{"compound": "marcasite FeTe2", "space_group": "Pnnm", "system": "F on Te's site", "method": "HSE06", "(2-/0) charge transition level above the VBM [eV]": 0.72, "(2-/0) charge transition level below the CBM [eV]": 0.37}
{"compound": "CaBi2O4", "space_group": "No. 15", "system": "interstitial bismuth", "method": "DD-RSH-CAM", "remark": "further charges may be stable", "(3+/4+) charge transition level above the VBM [eV]": 0.93, "(3+/4+) charge transition level below the CBM [eV]": 3.65, "(+/3+) charge transition level above the VBM [eV]": 2.88, "(+/3+) charge transition level below the CBM [eV]": 1.70, "(-/+) charge transition level above the VBM [eV]": 3.09, "(-/+) charge transition level below the CBM [eV]": 1.48}
{"compound": "tetragonal BaTiO3", "space_group": "No. 99", "system": "interstitial oxygen", "method": "r2SCAN with HSE06 band edges", "remark": "By its imaginary polar vibration the perfect crystal would distort at 0 K, and these numbers are for the undistorted form", "(0/+) charge transition level above the VBM [eV]": 0.83, "(0/+) charge transition level below the CBM [eV]": 2.48, "(2-/0) charge transition level above the VBM [eV]": 2.50, "(2-/0) charge transition level below the CBM [eV]": 0.81}
{"compound": "alpha-quartz SiO2", "system": "defect pair of nitrogen substituting for oxygen and an oxygen vacancy", "method": "r2SCAN", "remark": "N_O–v_O(+1) is lower with its parts further apart", "(-/+) charge transition level above the VBM [eV]": 2.92}
{"compound": "double perovskite Sr2InNbO6", "space_group": "No. 14", "system": "strontium vacancy", "method": "HSE06", "(+/2+) charge transition level above the VBM [eV]": 0.74}
{"compound": "Cd2SnSiAs4", "space_group": "No. 82", "system": "arsenic vacancy", "method": "HSE06", "(0/+) charge transition level above the VBM [eV]": 0.57, "(0/+) charge transition level below the CBM [eV]": 0.34, "(-/0) charge transition level above the VBM [eV]": 0.70, "(-/0) charge transition level below the CBM [eV]": 0.21}
{"compound": "CaAl4O7", "space_group": "No. 15", "system": "gadolinium substituting for calcium", "method": "r2SCAN with HSE06 band edges", "remark": "4f levels left out", "(0/+) charge transition level above the VBM [eV]": 5.74, "(0/+) charge transition level below the CBM [eV]": 0.09}
{"compound": "Al4B6O15", "space_group": "R3", "system": "interstitial B", "method": "DD-RSH-CAM", "remark": "further charges may be stable", "(0/+) charge transition level above the VBM [eV]": 5.58, "(0/+) charge transition level below the CBM [eV]": 4.85}
{"compound": "AgCuZnSiTe4", "space_group": "No. 82", "system": "phosphorus substituting for silicon", "method": "HSE06", "(0/+) charge transition level above the VBM [eV]": 0.36, "(0/+) charge transition level below the CBM [eV]": 0.62, "(-/0) charge transition level above the VBM [eV]": 0.77, "(-/0) charge transition level below the CBM [eV]": 0.21}
{"compound": "BiSiSe3", "space_group": "No. 148", "system": "bromine substituting for selenium", "method": "DD-RSH-CAM", "(-/+) charge transition level above the VBM [eV]": 0.92, "(-/+) charge transition level below the CBM [eV]": 0.47}
{"compound": "K6Na3GaSb4", "space_group": "P63/mmc", "system": "interstitial H", "method": "HSE06", "(-/+) charge transition level above the VBM [eV]": 0.86, "(-/+) charge transition level below the CBM [eV]": 0.52}
{"compound": "TlAlGeS3", "space_group": "No. 11", "system": "sulfur vacancy, Wyckoff position 2e at (0.64, 0.25, 0.4)", "method": "DD-RSH-CAM", "remark": "further charges may be stable", "(+/2+) charge transition level above the VBM [eV]": 0.44, "(+/2+) charge transition level below the CBM [eV]": 0.77, "(0/+) charge transition level above the VBM [eV]": 0.56, "(0/+) charge transition level below the CBM [eV]": 0.65}